Calculated properties

BEEF-vdW predicts that Au substituting for Ag (next to 3 Ga and 6 Sc) in ScAgGa in P31m (1 in 9) has an electronic DOS in a window of about ±0.4 eV centered on the Fermi energy of 0.610 states/eV per atom.
PBEsol predicts that the neutral point defect Kr_{i} in Sc6In2N in Fm-3m, No. 225 (36-atom supercell) has an electronic DOS in a window of about ±0.4 eV centered on the Fermi energy of 0.794 states/eV per atom.
r²SCAN+SOC gives La2Pd3AuP4 in C222 an electronic DOS in a window of about ±0.4 eV centered on the Fermi energy of 0.329 states/eV per atom.
BEEF-vdW gives TaRe3S4Te4 in R3m, No. 160 an electronic DOS in a window of about ±0.4 eV centered on the Fermi energy of 0.417 states/eV per atom.
rVV10 gives the point defect Bi_{Mo} (3-fold site) in MoReS3Te in Pm, No. 6 (sublattice concentration 1/4) an electronic DOS in a window of about ±0.4 eV centered on the Fermi energy of 0.447 states/eV per atom.
r²SCAN+rVV10 gives a neutral Ba vacancy (13-fold site) in Ba7Al10 in R-3m (34-atom cell) an electronic DOS in a window of about ±0.4 eV centered on the Fermi energy of 0.463 states/eV per atom.
OFR2 predicts that Hf3Te2 in I4/mmm has an electronic DOS in a window of about ±0.4 eV centered on the Fermi energy of 0.568 states/eV per atom.
r²SCAN+rVV10 predicts that the point defect Co_{Ni} in Mo3Ni in Pm-3n, No. 223 (sublattice concentration 1/8) has an electronic DOS in a window of about ±0.4 eV centered on the Fermi energy of 1.077 states/eV per atom.
SG4 predicts that BaAuCu in P-6m2, No. 187 (remark: doubtful) has an electronic DOS in a window of about ±0.4 eV centered on the Fermi energy of 0.400 states/eV per atom.
HSE06 gives the point defect Ru_{Co} in L21 Co2FeAl (6.25% Ru doping) (remark: doubtful: the cells may be in different spin or electronic states, so their differences needn't come from the stated change) an electronic DOS in a window of about ±0.4 eV centered on the Fermi energy of 0.318 states/eV per atom, an electron spin polarization in an energy window around E_F of -11.85 %, a net magnetic moment of the simulation cell (spin only) of 44.13 μ_B and a highest spin magnetic moment among all atomic sites of 3.256 μ_B.
r²SCAN gives Mn substituting for Fe (site 3 of 4) in Fe13Si3 in Pm-3m (1 in 26) an electronic DOS in a window of about ±0.4 eV centered on the Fermi energy of 0.709 states/eV per atom, an electron spin polarization in an energy window around E_F of -43.40 %, a net magnetic moment of the simulation cell (spin only) of 62.91 μ_B and a highest spin magnetic moment among all atomic sites of 2.819 μ_B.
PBEsol gives Sr2Ca3LaTe6 in C2/m an electronic DOS in a window of about ±0.4 eV centered on the Fermi energy of 0.276 states/eV per atom.
r²SCAN+SOC predicts that the point defect Cd_{Al} in MoSi2-type Au2Al in I4/mmm, No. 139 (sublattice concentration 1/16) has an electronic DOS in a window of about ±0.4 eV centered on the Fermi energy of 0.251 states/eV per atom.
LDA predicts that the neutral point defect Ge_{Al} in Co2Al2Ge in P-3m1, No. 164 (30-atom supercell) has an electronic DOS in a window of about ±0.4 eV centered on the Fermi energy of 0.580 states/eV per atom.
r²SCAN gives the point defect Ga_{Au} in purple plague (AuAl2) (12.5% Ga doping) an electronic DOS in a window of about ±0.4 eV centered on the Fermi energy of 0.247 states/eV per atom.
HSE06 predicts that the neutral point defect Si_{Ru} (12-fold site) in Zr4Ru7Si6 in Im-3m, No. 229 (34-atom supercell) has an electronic DOS in a window of about ±0.4 eV centered on the Fermi energy of 0.331 states/eV per atom.